DFT results

1. β-Ga₂O₃ (C2/m), silver-on-gallium substitution, charge 0, spin 1, on the Ga site with 6 O at a mean 2.00 Å, about Cs symmetry: DD-PBE0 on HSE06 geometries total spin population on the Ag atoms 0.86 electrons, total spin population on the Ga atoms 0.00 electrons, total spin population on the O atoms 1.14 electrons
2. Ge-I, silver at a substitutional site, at the experimental lattice constants, -2 charge state, spin-1/2, near-Cs symmetry: PBEsol on HSE06 geometries (remark: probably depends on the cell's size; sensitive to the k-mesh) total spin population on the Ag atoms 0.11 electrons, total spin population on the Ge atoms 0.89 electrons
3. HfO₄Zr (Pc), silver-on-hafnium substitution, polar o-phase, (001) planes stacked Hf/Zr/Hf/Zr, q = -2, spin state S = 1/2, local symmetry ~C1: HSE total spin population on the Ag atoms 0.53 electrons, total spin population on the Hf atoms 0.01 electrons, total spin population on the O atoms 0.46 electrons, total spin population on the Zr atoms 0.00 electrons
4. C (Fd3̄m), silver at a substitutional site, charge state -1, S = 1, approximately C_3v symmetry: r2SCAN on HSE06 geometries total spin population on the Ag atoms 0.39 electrons, total spin population on the C atoms 1.61 electrons